First-principles data

Al2VTi2 in Amm2, orthorhombic was studied in r2SCAN+rVV10, where its average volume per atom equals 15.3 A^3/atom.
TiVGe in I4/mmm was studied in OFR2, where its average volume per atom equals 14.8 A^3/atom.